Computed values

Tm-Ti-Ga compound TmTi2Ga4 (space group I4/mmm, no. 139) by r2SCAN → shear modulus 64.6 GPa, Young's modulus 161 GPa, Poisson ratio 0.24, density 7.42 g/cm³, hydrostatic bulk modulus 104 GPa, universal anisotropy index 0.37